Simulation summary

C15 YbIr$_2$, neutral missing Ir atom ($\mathrm{v_{Ir}}$), 24-atom cell, Yb-rich growth conditions by r2SCAN -> formation energy 0.67 eV
CaNiAl, (010) film, about 8 Å thick (on the ordered crystal's own axes), with Pd for the outermost Ni by PBEsol -> calculated band gap 0.00 eV
HfTiSe4 (C2/m), sheet, 1 layer by HSE06+D3(BJ) (remark: doubtful: it includes the strain energy of another functional's geometry) -> formation energy -1.23 eV per atom
Ti$_2$V$_2$Si$_2$C (Cm) by r2SCAN -> volume 13.3 Å³ per atom
FeAg$_4$Pd$_2$Cu$_2$ (Cm) by MACE-MPA-0 (machine-learned potential) -> transverse speed of sound in a polycrystal 1.966 km/s, elastic Debye temperature 263.6 K
Pt2In3 (P-3m1), Hf substituting for In (6-fold site), 1 in 18 by PBEsol -> substitution energy -0.77 eV
NaLi3O4 (Cm) by PBEsol -> static dielectric constant 10.0
Li$_2$Tl (Cmcm), Cd dopant on a Tl site ($\mathrm{Cd_{Tl}}$), 1 in every 12 substituted by HSE06 -> substitution energy 0.18 eV
Mg$_7$InSn$_2$ (I4/mmm), neutral Mg on the Sn site ($\mathrm{Mg_{Sn}}$), 30-atom supercell, referenced to the pure elements by rev-vdW-DF2 (remark: doubtful: it includes the strain energy of another functional's geometry) -> formation energy 1.43 eV
Sc$_2$Rh$_3$Ga (P-3m1) by r2SCAN -> calculated band gap 0.00 eV
LaAuGe, thin (11-20)-oriented layer, around 9 Å in thickness, indices relative to the ordered structure's axes, outermost Au exchanged for Ag by HISS -> density of states within about 0.2 eV of the Fermi level 0.442 states/eV per atom
ScAuGa (P-6m2), neutral Au on the Ga site ($\mathrm{Au_{Ga}}$), 36-atom supercell by PBEsol (remark: doubtful) -> density of states within about 0.4 eV of the Fermi level 0.503 states/eV per atom
BaCaO2(010) surface (Pnma), thickness t = 9.2 Å by HSEsol -> calculated smallest direct gap 2.092 eV
Cd$_4$S$_3$Te(010) (Cm), 10.6 Å thick layer by HISS+SOC -> electron affinity 3.81 eV
Ba$_2$SeTe(010) (Pmmn), 16.9 Å thick layer by HSE06 -> calculated smallest direct gap 2.383 eV
zinc-blende gallium arsenide, vanadium dopant on a Ga site, 1 in every 16 substituted by PBEsol -> net spin moment of the cell 2 μB, largest spin moment on one atom 1.792 μB